a-In–Ga–Zn–O with cation ratio In:Ga:Zn = 1:3:2, Ga atom (bonded to 5 O; 3.31 Å from the defect) at interstitial H (charge +1; as a hydroxyl; nearest metals Ga at 2.4 Å, Ga at 2.5 Å, Ga at 2.5 Å, Zn at 2.6 Å and In at 3.1 Å) / LAK on r²SCAN geometries (remark: such values missed their lab check; a learned potential made the glass) / ⁷¹Ga QCC (C_Q) 9.4 MHz
initially bare tetragonal SrTiO3(001), TiO2-ended, after replacing 14.9 O per nm² by S, 1.21 nm² cell / r²SCAN+rVV10 (remark: a rebuilt layer, which a real surface needn't reach; from a provisional projection) / baseline mean ICOHP per surviving Sr–O back bond, prior to modification, surface Sr that goes on to bond 4 added S -0.53 eV / back-bond strength as mean ICOHP after modification, intact Sr–O bonds of surface Sr bonded to 4 added S -0.64 eV